DFT results

crystal & system & functional & remark & segregation energy from a substitutional site in bulk NiSi (negative if bound) [eV] \\
\hline
Sb-for-Si substitution at the (110) twin interface in MnP-type NiSi & most open Si substitutional site, solute coverage 1/0.68 nm⁻² & r2SCAN & not checked against measurements & -0.21 \\